Calculated properties

Formula & Space group & Theory & N(E) within ~0.2 eV of E_F [states/eV per atom] \\
\hline
MoAg2Co & Cmcm, No. 63 & r²SCAN & 0.976 \\